## Si3Ge2C (Cmc21)
r²SCAN results
crystallographic density Dx: 3.989 g/cm3
average nearest-neighbor distance: 2.074 Å
lattice parameter along the a axis: 10.87 Å
unit-cell parameter b: 6.256 Å
c lattice constant: 5.915 Å
average distance from C to its 4 nearest neighbors: 1.935 Å